DFT results

Formula & Case & Functional & Remark & Core-level Ir 4f7/2 binding energy (from the Fermi level, calibrated to one measured line) [eV] & Core-level Ir 4f7/2 binding-energy shift (relative to the substrate's own line) [eV] & Initial-state part of the Ir 4f7/2 shift (relative to the substrate's own line) [eV] & Final-state (screening) part of the Ir 4f7/2 shift (relative to the substrate's own line) [eV] \\
\hline
Ir(111), with a quarter layer of O in fcc hollows (2×2) & surface Ir atom (bonded to 9 Ir, and to C of the adsorbate; 1.0 Å below the adsorbate-free surface's top heavy atom) beside intact adsorbed dicobalt hexacarbonyl tert-butylacetylene, coverage 0.98 per nm² & r2SCAN ΔSCF on r2SCAN+rVV10 geometries & its lab check passed, but had no case like this; at best metastable, as a reacted form is lower & 60.47 & -0.34 & -0.52 & 0.18 \\